Calculated properties

Crystal & Case & Method & Remark & Solution energy (taking up rock-salt CaO and giving off monoclinic HfO2) [eV per Ca] \\
\hline
isolated slab with 6 metal-atom layers built from bulk ferroelectric Pca21 HfO$_2$ in the (001) orientation & polar axis c, 1×2 cell, with 2 × (OH⁻ added on the positive face and H⁺ added on the negative face), doped with 1 Ca for Hf and 1 O vacancy per 52 Å² cell, dopants in the middle layers & r2SCAN on r2SCAN+rVV10 geometries & not checked against measurements & -0.152 \\